Simulation summary

N12 gives Pt2Cu (0 0 1) (space group Pnma) (film thickness 16.2 Å) (remark: doubtful: it includes the strain energy of another functional's geometry) a surface energy γ of 1.77 J m-2.

r2SCAN-L gives Ru2RhCoAl4 (11-20) (space group R3m) (film thickness 6.2 Å) (remark: doubtful: it includes the strain energy of another functional's geometry) a surface energy γ of 2.24 J m-2.